Computed values

At the LDA level, WMoSe$_{2}$Te$_{2}$ (Cm) (uniaxial ε_[010] = +2.4%, ε$_{⊥}$ = 0) shows a reciprocal of the direction-averaged inverse hole effective mass of 1.176 m0.

According to PBE, V$_{6}$Mo$_{6}$Fe (R$\bar{3}$m) has a maximum atom-resolved spin moment of 0.970 μB.

In the lab, unstrained Mn3Ir (L12 (AuCu3 type), Pm-3m) shows a band gap of 0 eV (metallic, no gap). At the PBEsol level, Mn$_{3}$Ir (P6$_{3}$/mmc) (uniaxially strained by +4.5% along [1$\bar{1}$00]) shows a theoretical bandgap energy of 0.00 eV.

According to vdW-DF2, Zr3GeO8 (C2/m) (on the lattice of Sn3GeO8) has a CBM effective mass of 0.57 m0.